| Formula | Space group | Functional | Average nearest-neighbor distance around Sr (CN = 8) [Å] | Average nearest-neighbor distance around Ba (CN = 8) [Å] |
|---|---|---|---|---|
| BaSr3Zr4O12 | Pm, #6 | PBE | 2.757 | 2.844 |